Computed values

MnCs4F6 [R-3c] by r2SCAN+U → electron band mass 0.51 m_e
FrCrMo2O8 [P-3m1] by r2SCAN+U → electron band mass 2.30 m_e
C22H12S [P21] by r2SCAN+rVV10 → electron band mass 6.30 m_e
Ag2CdGeTe2Se2 [C2] by r2SCAN+rVV10 → electron band mass 0.09 m_e
RbNiPaS3 [Cmcm] by r²SCAN → electron band mass 12.00 m_e
C6H6CdN4O4 [P-1] by r2SCAN+rVV10 → electron band mass 6.60 m_e
HgTlCsCl4 [P21/m] by r2SCAN+rVV10 → electron band mass 1.80 m_e
RhPO4 [Imma] by r²SCAN → electron band mass 1.10 m_e
CdK2CsBr5 [I4/mcm] by r2SCAN+rVV10 → electron band mass 0.49 m_e
TcAgSr2O6 [P21/c] by r²SCAN → electron band mass 1.60 m_e
NpBr3F [Ima2] by r2SCAN+rVV10 → electron band mass 11.00 m_e
NbO5P [Cc] by r²SCAN → electron band mass 2.10 m_e